Computed values

When a single Zr atom adsorbed at an A-type, square-microfaceted step of Cu(111) is calculated with transition-state theory on r2SCAN+rVV10 (remark: this method missed its lab check on barriers; the adatom is metastable, as it's lower once it enters or rearranges the surface; a lower route may have been missed; the prefactor is assumed, and may be tenfold off), the frequency per pathway of exchange descent at the step edge at 25 °C is 1.2e+07 s⁻¹, the frequency per pathway of exchange descent at the step edge at 100 °C is 1.3e+08 s⁻¹, the frequency per pathway of exchange descent at the step edge at 250 °C is 1.9e+09 s⁻¹ and the frequency per pathway of exchange descent at the step edge at 400 °C is 8.7e+09 s⁻¹.
When one adsorbed palladium atom at a step with a triangular microfacet (B type) on the (111) surface of platinum is calculated with transition-state theory on PBEsol (remark: the same calculation in r2SCAN+rVV10 missed its lab check on barriers; the prefactor is assumed, and may be tenfold off), the frequency per pathway of exchange descent at the step edge at 25 °C is 0.0026 s⁻¹, the frequency per pathway of exchange descent at the step edge at 100 °C is 2.5 s⁻¹, the frequency per pathway of exchange descent at the step edge at 250 °C is 6600 s⁻¹ and the frequency per pathway of exchange descent at the step edge at 400 °C is 520000 s⁻¹.
When a single Ni adatom at a close-packed step of Ni(100) is calculated with transition-state theory on r2SCAN+rVV10 with RPBE's prefactor (remark: this method missed its lab check on barriers; the prefactor is assumed, and may be tenfold off), the frequency per pathway of exchange descent at the step edge at 25 °C is 0.0040 s⁻¹, the frequency per pathway of exchange descent at the step edge at 100 °C is 4.1 s⁻¹, the frequency per pathway of exchange descent at the step edge at 250 °C is 11000 s⁻¹ and the frequency per pathway of exchange descent at the step edge at 400 °C is 850000 s⁻¹.
We ran transition-state theory on RPBE with PBEsol's prefactor on one adsorbed tin atom at a step with a triangular microfacet (B type) on the (111) surface of rhodium (remark: the same calculation in r2SCAN+rVV10 missed its lab check on barriers; the prefactor is assumed, and may be tenfold off) and found that its frequency per pathway of exchange descent at the step edge at 25 °C is 590 s⁻¹, its frequency per pathway of exchange descent at the step edge at 100 °C is 46000 s⁻¹, its frequency per pathway of exchange descent at the step edge at 250 °C is 6.6e+06 s⁻¹ and its frequency per pathway of exchange descent at the step edge at 400 °C is 1e+08 s⁻¹.
We ran transition-state theory on PBEsol on a single Pt adatom at an A step (with a square microfacet) of Zr(0001) (remark: the same calculation in r2SCAN+rVV10 missed its lab check on barriers; the prefactor is assumed, and may be tenfold off) and found that its frequency per pathway of exchange descent at the step edge at 25 °C is 3.9e+08 s⁻¹, its frequency per pathway of exchange descent at the step edge at 100 °C is 2.2e+09 s⁻¹, its frequency per pathway of exchange descent at the step edge at 250 °C is 1.6e+10 s⁻¹ and its frequency per pathway of exchange descent at the step edge at 400 °C is 4.8e+10 s⁻¹.
When one adsorbed nickel atom at a step with a triangular microfacet (B type) on the (111) surface of palladium is calculated with transition-state theory on r2SCAN+rVV10 with PBEsol's prefactor (remark: this method missed its lab check on barriers; the slab's magnetism may be an artefact; the prefactor is assumed, and may be tenfold off), the frequency per pathway of exchange descent at the step edge at 25 °C is 8.6e+08 s⁻¹, the frequency per pathway of exchange descent at the step edge at 100 °C is 4.3e+09 s⁻¹, the frequency per pathway of exchange descent at the step edge at 250 °C is 2.7e+10 s⁻¹ and the frequency per pathway of exchange descent at the step edge at 400 °C is 7.6e+10 s⁻¹.
When one adsorbed hafnium atom at a step with a triangular microfacet (B type) on the (0001) surface of titanium is calculated with transition-state theory on r2SCAN+rVV10 with PBEsol's prefactor (remark: this method missed its lab check on barriers; the adatom is metastable, as it's lower once it enters or rearranges the surface; the prefactor is assumed, and may be tenfold off), the frequency per pathway of exchange descent at the step edge at 25 °C is 58000 s⁻¹, the frequency per pathway of exchange descent at the step edge at 100 °C is 1.8e+06 s⁻¹, the frequency per pathway of exchange descent at the step edge at 250 °C is 9.2e+07 s⁻¹ and the frequency per pathway of exchange descent at the step edge at 400 °C is 8.1e+08 s⁻¹.
We ran transition-state theory on PBEsol on a single Sb adatom at an A step (with a square microfacet) of Hf(0001) (remark: the same calculation in r2SCAN+rVV10 missed its lab check on barriers; the prefactor is assumed, and may be tenfold off) and found that its frequency per pathway of exchange descent at the step edge at 25 °C is 1.2e+08 s⁻¹, its frequency per pathway of exchange descent at the step edge at 100 °C is 7.9e+08 s⁻¹, its frequency per pathway of exchange descent at the step edge at 250 °C is 6.6e+09 s⁻¹ and its frequency per pathway of exchange descent at the step edge at 400 °C is 2.1e+10 s⁻¹.
When a single Mg adatom at an A-type step on Mg(0001) is calculated with transition-state theory on r2SCAN+rVV10 (remark: this method missed its lab check on barriers; the prefactor is assumed, and may be tenfold off; only a scale, as the barrier is under 3 kT), the frequency per pathway of exchange descent at the step edge at 25 °C is 1e+12 s⁻¹, the frequency per pathway of exchange descent at the step edge at 100 °C is 1e+12 s⁻¹, the frequency per pathway of exchange descent at the step edge at 250 °C is 1.1e+12 s⁻¹ and the frequency per pathway of exchange descent at the step edge at 400 °C is 1.1e+12 s⁻¹.